Calculated properties

## CoGe (space group Pnma)
r2SCAN meta-GGA results
volume: 13.1 Å³ per atom

## CuCrTe2 (space group R3m)
r2SCAN meta-GGA results
volume: 23.9 Å³ per atom

## orthorhombic barium cuprate (space group Cmcm)
constrained RPA (on PBEsol's bands without spin) results
repulsion U in the frontier d bands by constrained RPA: 2.7 eV
ratio U/W of the frontier d bands by constrained RPA: 2.93
ratio of the cost of moving an electron between two ions to its orbitals' spread by hopping: 3.94

## trigonal Li3Br2Cl (space group P-3m1)
r2SCAN meta-GGA results
volume: 19.3 Å³ per atom

## tetragonal bismuth dioxide (space group P4_2/mnm)
PBEsol, harmonic results
lowest optical phonon at Γ (negative if imaginary) by PBEsol: 76 cm⁻¹
highest phonon at Γ without the LO shift by PBEsol: 451 cm⁻¹
lowest phonon among the waves that double the cell (negative if imaginary) by PBEsol: -287 cm⁻¹
most imaginary phonon (negative, or 0 if there is none) by PBEsol: -287 cm⁻¹
top of the phonon spectrum by PBEsol: 451 cm⁻¹

## orthorhombic BaCs2F4 (space group Pnma)
r²SCAN+rVV10 results
volume: 26.2 Å³ per atom

## Cs5PtSeI (space group R3m), no spin
r2SCAN meta-GGA results
volume: 45.6 Å³ per atom

## orthorhombic Fe2CeGeC (space group Cmcm)
r2SCAN meta-GGA results
volume: 14.9 Å³ per atom